First-principles data

1. V2 W1, (10-10) thin film, approx. thickness: 11 Å, orientation: {211} (parent cubic basis): GGA-PBEsol mean density of states in a window of roughly ±0.2 eV centred on EF 1.307 states/eV per atom
2. Sc2MoSi2 in P4/mbm, (100) surface, 10.0 Å film: SevenNet-0 (machine-learned potential) specific surface energy 1.9 J/m^2